Within rVV10, ZrTiS6 [Pm] (shear strain of +3.6% between the [010] and [001] directions) is found to have an energy relative to the unstrained cell of 1.507 meV/atom and a shear stress of 0.652 GPa.